Task: estimate the DFT (r2SCAN) result for O_i^{0} in La3Zn2Sn2 in Immm (supercell of 35 atoms).
Answer: density of states within about 0.4 eV of the Fermi level 0.693 states/eV per atom

Q: What does vdW-DF-C09 give for a (110) slab of lead hexafluorozirconate (PbZrF6) in Cmme (film 15.6 angstroms in thickness) (remark: doubtful: it includes the strain energy of another functional's geometry)?
A: The surface energy is 0.6 J/m².

Q: What does DFT (r2SCAN) give for V_Cl^{0} in CsAgBr2Cl in I4/mmm (supercell of 30 atoms) (remark: doubtful)?
A: The net spin moment of the cell is 0.496 μB and the largest spin moment on one atom is 0.080 μB.

Task: estimate the HISS result for Zn3AlGa4 in R-3m.
Answer: density of states within about 0.4 eV of the Fermi level 0.270 states/eV per atom

Q: What does DFT (PBEsol) give for Ti_Zr in ZrCuGa in F-43m (1 of 8 replaced)?
A: The substitution energy is 0.6 eV.

Task: estimate the DFT (PBEsol) result for V_Cr^{0} in perovskite scandium chromite (40-atom supercell, referenced to the pure elements) (remark: not the ground state).
Answer: formation energy 3.3 eV

Q: What does HSE03 give for the CoGa2Al6(10-10) surface in P-62m (film 11.8 angstroms in thickness) (remark: doubtful: it includes the strain energy of another functional's geometry)?
A: The surface energy is 1.0 J/m².

Q: What does HSE12s give for Ta8Ag3Au in P1?
A: The density of states within about 0.4 eV of the Fermi level is 0.668 states/eV per atom.

Q: What does GAM give for the (010) surface of Au9Sn in C2/m (8.3 Å film) (remark: doubtful: it includes the strain energy of another functional's geometry)?
A: The surface energy is 0.6 J/m².

Q: What does HISS give for Fe_Nb in Nb3S4 in P63/m (16.7% Fe doping)?
A: The net spin moment of the cell is 2.387 μB and the largest spin moment on one atom is 3.366 μB.

Q: What does DFT (PBEsol) give for the Au5CuSn6(10-10) surface in P-31m (film 19.3 angstroms in thickness) (remark: doubtful)?
A: The density of states within about 0.2 eV of the Fermi level is 0.414 states/eV per atom.

Q: What does DFT (r2SCAN) give for Mo_Te^{0} in ordered MoSe1.5Te0.5 in R3m (supercell of 24 atoms)?
A: The net spin moment of the cell is 2 μB and the largest spin moment on one atom is 1.896 μB.